Calculated properties

* Cu1 Si1 [Immm]: MACE-MPA-0 (machine-learned potential) (remark: without LO-TO splitting) top optical phonon 391 cm-1
* C4 Hf1 Si3 [Amm2]: GFN1-xTB (tight binding) (remark: without LO-TO splitting) top optical phonon 768 cm-1
* Cs2CaCd2S4 [C2/m]: r2SCAN meta-GGA (remark: without LO-TO splitting) top optical phonon 295 cm-1
* Ti3InN [Pm-3m], +1% biaxial strain in the (001) plane: r2SCAN meta-GGA (remark: without LO-TO splitting) top optical phonon 608 cm-1
* Hg2 S2 Te3 Zn3 [Imm2], +2% uniaxial strain along [100]: DFT (PBEsol) (remark: without LO-TO splitting) top optical phonon 261 cm-1
* Si4CGe3 [P3m1]: PET-OMAD-S (machine-learned potential) (remark: without LO-TO splitting) top optical phonon 710 cm-1
* Cd2Pb2BiAs3 [C2], on the lattice of Cd2Sn2BiAs3: DFT (PBEsol) (remark: without LO-TO splitting) top optical phonon 208 cm-1
* NaAgAl2S4 [I-4], -2% biaxial strain in the (001) plane: HSE06 hybrid DFT (remark: without LO-TO splitting) top optical phonon 444 cm-1
* AlB3P2As2 [P3m1], +2% biaxial strain in the (0001) plane, other dimensions held: PET-OMat-S (machine-learned potential) (remark: without LO-TO splitting) top optical phonon 712 cm-1
* alpha-ThSi2-type LaSi2: MACE-MPA-0 (machine-learned potential) (remark: without LO-TO splitting) top optical phonon 354 cm-1
* ordered Mg0.5Hg0.5Te [P-4m2]: r2SCAN meta-GGA (remark: without LO-TO splitting) top optical phonon 250 cm-1
* C1 N1 Ta2 V2 [Imm2]: DFT (PBEsol) (remark: without LO-TO splitting) top optical phonon 759 cm-1
* Al1 B1 Ga2 Sb4 [P3m1], -1% biaxial strain in the (0001) plane: r2SCAN meta-GGA (remark: without LO-TO splitting) top optical phonon 531 cm-1
* NiAs-type IrSn [P63/mmc]: optB88-vdW (remark: without LO-TO splitting) top optical phonon 167 cm-1
* ordered GaTe0.5Se0.5 [R3m]: SevenNet-l3i5+D3(BJ) (machine-learned potential) (remark: without LO-TO splitting) top optical phonon 261 cm-1
* AuCd-type MoPt: DFT (PBEsol) (remark: without LO-TO splitting) top optical phonon 227 cm-1
* Ca1 Ga2 Mg1 [Fm-3m]: DFT (PBEsol) (remark: without LO-TO splitting) top optical phonon 212 cm-1
* As1 In1 Zr2 [R3m]: HSEsol (remark: without LO-TO splitting) top optical phonon 287 cm-1
* Cu1 S1 Sb1 [C2/m], at 3 GPa: AM05 (remark: without LO-TO splitting) top optical phonon 267 cm-1
* Ba4SrO5 [I4/m], +2.25% shear strain between [110] and [001]: DFT (PBEsol) (remark: without LO-TO splitting) top optical phonon 301 cm-1
* Mg1 S2 Sn1 [P63mc]: DFT-LDA (remark: without LO-TO splitting) top optical phonon 402 cm-1
* Pd1 Ti1 Zr1 [P4/nmm], +1.6% biaxial strain in the (001) plane: DFT (PBEsol) (remark: without LO-TO splitting) top optical phonon 287 cm-1
* PdIn2 [Fm-3m]: DFT (PBEsol) (remark: without LO-TO splitting) top optical phonon 154 cm-1
* ordered FrCl0.25Br0.75 [Pm-3m]: DFT (PBEsol) (remark: without LO-TO splitting) top optical phonon 74 cm-1